DFT results

* RuP3 in P-1, substitutional Te impurity at the P site (TeP) (site 4 of 6), 1 in every 36 substituted: PBEsol substitutional energy 2.89 eV